Calculated properties

Calculations on ZrWTe8 (P422) (+2% biaxial strain in the (110) plane) with DFT-PBEsol yield an average DOS within approximately ±0.2 eV of the Fermi level of 0.292 states/eV per atom, a strain energy of 5.923 meV per atom and a mean in-plane stress σ$_{∥}$ (positive = tensile) of 1.620 GPa.

Calculations on V$_{2}$ScYO$_{6}$ (P$\bar{3}$m1) (non-spin-polarized) with DFT-PBE yield an average DOS within approximately ±0.2 eV of the Fermi level of 0.920 states/eV per atom and an energy relative to the solution obtained from ferromagnetic initial spins of 316.9 meV per V atom.

With PW91+SOC, we obtain for Pt$_{4}$GeSi$_{3}$ (Pm) ((100) in-plane biaxial strain of -3.6%, no out-of-plane cell relaxation) an average DOS within approximately ±0.2 eV of the Fermi level of 0.248 states/eV per atom.

With DFT-PBE, we obtain for CrFe2Al (Fm-3m) (remark: doubtful: the cell isn't fully relaxed) an average DOS within approximately ±0.2 eV of the Fermi level of 0.927 states/eV per atom, an average v$_{F}$ of 1.261 10⁵ m/s, a spin polarization near the Fermi level of 89.19 % and a largest atomic spin magnetic moment of 1.068 μB.